DFT results

monoclinic ordered WSe₀.₂₅Te₁.₇₅ (Pm) / PBE+D3(BJ) / shortest distance from W to its first shell of neighbours: 2.636 Å / longest distance from W to its first shell of neighbours: 2.875 Å
tetragonal tungsten trioxide (P4/nmm), +1.5% shear strain between [001] and [110] / GGA-PBE (remark: doubtful) / shortest distance from W to its first shell of neighbours: 1.769 Å
WMoN2 (C2/m) / GGA-PBE / shortest distance from W to its first shell of neighbours: 2.157 Å / longest distance from W to its first shell of neighbours: 2.196 Å
monoclinic SnWO₅ (Pm) / r²SCAN / shortest distance from W to its first shell of neighbours: 1.794 Å / longest distance from W to its first shell of neighbours: 2.051 Å
WMoO6 (P4mm), at 6 GPa / GGA-PBE (remark: doubtful) / shortest distance from W to its first shell of neighbours: 1.769 Å
monoclinic ordered W₀.₆Mo₀.₄ (C2/m) / r²SCAN / shortest distance from W to its first shell of neighbours: 2.739 Å / longest distance from W to its first shell of neighbours: 2.744 Å
W2Mo3 (C2/m) / r²SCAN / shortest distance from W to its first shell of neighbours: 2.736 Å / longest distance from W to its first shell of neighbours: 2.742 Å
monoclinic W₃GeSi₅ (Cm) / r²SCAN / shortest distance from W to its first shell of neighbours: 2.592 Å / longest distance from W to its first shell of neighbours: 2.686 Å
monoclinic ordered WSe₁.₂₅S₀.₇₅ (Cm) / PBE+D3(BJ) / shortest distance from W to its first shell of neighbours: 2.401 Å / longest distance from W to its first shell of neighbours: 2.541 Å
W2Mo2S7Se (Pm) / PBE+D3(BJ) / shortest distance from W to its first shell of neighbours: 2.394 Å / longest distance from W to its first shell of neighbours: 2.528 Å
monoclinic HfWO₅ (Pc) / GGA-PBE / shortest distance from W to its first shell of neighbours: 1.790 Å / longest distance from W to its first shell of neighbours: 2.106 Å